First-principles data

tetragonal InMn2Ti3 (P4/mmm, #123), (100) facet, 3 Ti termination above Mn2In; r2SCAN; work function 3.74 eV
monoclinic B3O9RbZn4 (P2/c, #13); r2SCAN with HSE06 band edges (remark: only lower bounds); p type limit above valence band 0.79 eV; n type limit below conduction band 0.22 eV
rhombohedral F6GaIn (R-3, #148), neutral fluorine monovacancy (V_{F}), F-rich regime; r2SCAN; formation energy 5.40 eV
3C-CSi (F-43m, #216), complex formed by a carbon-on-silicon antisite defect and a silicon monovacancy (C_{Si}–V_{Si}); r2SCAN (remark: C_Si–v_Si(+1) can rearrange into a lower defect; C_Si–v_Si can rearrange into a lower defect; v_Si(+1) can rearrange into a lower defect; v_Si can rearrange into a lower defect); binding energy (positive if they attract) (C_Si(0) + v_Si(+1) → C_Si–v_Si(+1)) 0.58 eV
orthorhombic CsS4SiSm (P212121, #19), cesium-on-samarium antisite defect (Cs_{Sm}), under the most favorable growth conditions for the defect; r2SCAN+rVV10 with HSE06 band edges; formation energy with Fermi level in mid gap 1.17 eV
tetragonal AgCdCuS4Si (I-4, #82), silver-on-cadmium antisite defect (Ag_{Cd}); r2SCAN with HSE06 band edges; unpaired electrons (charge 0) 1; unpaired electrons (charge -1) 0.00
Ba2Al2S5 (C2/c), (100) surface, ending in S over S and Ba, from the bulk band edges; r2SCAN+rVV10; electron affinity 2.57 eV
CsKZrS3 (C2/c), Nb on Zr's site, in the growth that favours it most; r2SCAN+rVV10 with HSE06 band edges; formation energy with Fermi level at valence band top (charge +1) -1.02 eV; formation energy with Fermi level at valence band top (charge 0) 0.68 eV; formation energy with Fermi level at valence band top (charge -1) 3.22 eV
beta-MoNi4; r2SCAN; formation energy -0.04 eV/atom
rutile GeO2, aluminum diffusing interstitially, charge state +3; CCSD(T) embedded in RPA+ (remark: this method missed its lab check); migration barrier (along [0 0 1]) 0.52 eV
CuGa0.625Al0.375Te2 (I-42d, #122), disordered solid solution; HSE06; calculated band gap with spin-orbit coupling 1.45 eV; calculated gap bowing 0.41 eV
cubic As3Ga4Sb (P-43m, #215), antimony monovacancy (V_{Sb}); r2SCAN+rVV10 with HSE06 band edges (remark: further charges may be stable); zero phonon line (hole capture at charge 0) 0.42 eV; relaxation energy (hole capture at charge 0) 0.44 eV; mean phonon energy (hole capture at charge 0) 13 meV; lower bound on the Huang Rhys factor (hole capture at charge 0) 35.2; classical barrier to nonradiative capture (hole capture at charge 0) 0.00 eV
rhombohedral Al8Ca3Sr (R3m, #160), (01-12) facet, 6 Al termination above 2 Ca; r2SCAN; work function 4.39 eV
rhombohedral Ta6Zn7 (R-3m, #166), neutral zinc monovacancy (V_{Zn}), 3a site (0, 0, 0), Zn-rich conditions; r2SCAN; unrelaxed formation energy 2.49 eV; change of net moment 0.0 μB
monoclinic PdSe6Ta2 (C2/m, #12), (20-1) facet, Se termination above 2 Se; r2SCAN+rVV10; surface energy 0.19 J/m2
monoclinic O3RbTa (C2/m, #12), rubidium monovacancy (V_{Rb}), 4g site at (0, 0.23, 0), under growth conditions most favorable to the defect; r2SCAN with HSE06 band edges; formation energy with Fermi level at valence band top (charge +2) -0.15 eV; formation energy with Fermi level at valence band top (charge -1) 2.79 eV
wurtz-stannite CdLi2S4Si, cadmium-on-lithium antisite defect (Cd_{Li}); DD-RSH-CAM; transition level above valence band (+1/-1) 4.35 eV; transition level below conduction band (+1/-1) 0.42 eV
SiTeS (P21/c); HSE06; calculated layer band gap 2.90 eV
monoclinic N6TiY5 (C2/m, #12); r2SCAN; volume 13.6 Å³/atom
LaNi3 (R-3m), (01-12) surface, ending in 3 Ni over La; r2SCAN; outer atoms move out from slab middle (Ni) -0.25 Å
delafossite CuInO2 (R-3m, #166), (01-15) facet, a half layer of Cu termination above InO2; r2SCAN; outer atoms move out from slab middle (Cu) -0.94 Å
trigonal BiSiTe3 (P-31m, #162), oxygen-for-tellurium substitution (O_{Te}), under the most favorable growth conditions for the defect; r2SCAN+rVV10 with HSE06 band edges (remark: further charges may be stable); formation energy with Fermi level at valence band top (charge 0) 2.33 eV; formation energy with Fermi level at valence band top (charge -2) 3.95 eV
BN (F-43m), O migration by the vacancy mechanism, zinc-blende, on N's site, paired with a vacancy of N, charge +2; HSE06 (remark: The guest and the vacancy have formal charges of one sign, so they may repel, and be kept together only by the definition); migration barrier (in all three dimensions) 6.91 eV; top of the highest hop in which the guest moves 5.69 eV
tetragonal Hf2MgZn3 (P4/mmm, #123), (001) facet, Zn termination above Hf, Zn and Hf; r2SCAN; work function 3.84 eV
hexagonal Au2BaPt3 (P6/mmm, #191), (10-10) facet, a half layer of BaPt termination above Au; r2SCAN; outer atoms move out from slab middle (Ba) -0.26 Å; outer atoms move out from slab middle (Pt) -0.25 Å
LaCo0.5V0.5O3 (Pnma, #62), disordered solid solution; HSE06; calculated band gap 2.24 eV
sulvanite Cu3NbS4 (P-43m, #215), tungsten-for-niobium substitution (W_{Nb}); HSE06; transition level above valence band (+1/0) 1.69 eV; transition level below conduction band (+1/0) 0.94 eV
TiV7O12 (P1); r2SCAN; nearest neighbours (Ti–O) 1.90 Å; nearest neighbours (V–O) 1.94 Å
B-type O3Y2, (100) facet, a half layer of O termination above YO, from the bulk band edges; r2SCAN; electron affinity 1.91 eV [experiment: O3Y2 (Ia-3): electron affinity 1.84 eV]
tetragonal AsInS4 (I-4, #82), arsenic-on-indium antisite defect (As_{In}); r2SCAN+rVV10 with HSE06 band edges; transition level above valence band (+2/+1) 0.78 eV; transition level below conduction band (+2/+1) 2.15 eV; transition level above valence band (+1/0) 0.86 eV; transition level below conduction band (+1/0) 2.08 eV; transition level above valence band (0/-1) 2.39 eV; transition level below conduction band (0/-1) 0.54 eV
tetragonal Au2BaO8Sr4 (I4/mmm, #139), strontium monovacancy (V_{Sr}); r2SCAN with HSE06 band edges (remark: further charges may be stable); transition level above valence band (-1/-2) 0.95 eV; transition level below conduction band (-1/-2) 2.07 eV
orthorhombic BaBi2S4 (Cmcm, #63), (001) facet, S termination above Bi, from the bulk band edges; HSE06; electron affinity 4.49 eV